Calculated properties

MS1 run on ordered Si0.5Ge0.5S2 in I-4, biaxially strained by -3% in the (100) plane finished: hole effective mass (harmonic mean over directions) = 1.162 m₀
HSE06 hybrid DFT run on Li3NbS2Se2 in Cmm2, -0.8% biaxial strain in the (100) plane (remark: doubtful) finished: hole effective mass (harmonic mean over directions) = 1.752 m₀